First-principles data

a collision-limit estimate on ωB97M-V//PBE0-D3(BJ) run on gas-phase reaction Co(vtms)(CO)2(NO) → Co(CO)2(NO) + SiMe3(vinyl), vtms: vinyltrimethylsilane (remark: not checked against measurements; the functionals disagree widely; spin-contaminated) finished: common logarithm of an upper bound on the high-pressure-limit rate constant in s⁻¹ at 200 °C = 9.2, common logarithm of an upper bound on the high-pressure-limit rate constant in s⁻¹ at 300 °C = 11.1, common logarithm of an upper bound on the high-pressure-limit rate constant in s⁻¹ at 400 °C = 12.5
HSE06-D3(BJ)//r2SCAN+rVV10 run on amorphous Al2O3 film surface with an areal OH density of 7.2/nm², reaction O-[C3H9Si]* + Mo(MeCp)(CO)2(NO) → O-Mo(CO)2(NO)* + [C3H9Si]MeCp (Mo(MeCp)(CO)2(NO) = dicarbonyl(methylcyclopentadienyl)(nitrosyl)molybdenum) at a full inhibitor layer of (dimethylamino)trimethylsilane (bound by SiMe3(NMe2) + H* → SiC3H9* + C2H7N; 2.7 per nm²), 1.11 nm² cell (remark: not checked against measurements; one patch of a glass that a learned potential made; the slab has a lower form) finished: TS energy relative to separated reactants = 2.55 eV, ΔE‡ (from the adsorbed state) = 3.36 eV, energy of the adsorbed products relative to the separated reactants = 1.43 eV, reaction energy between isolated reactants and isolated products = 2.46 eV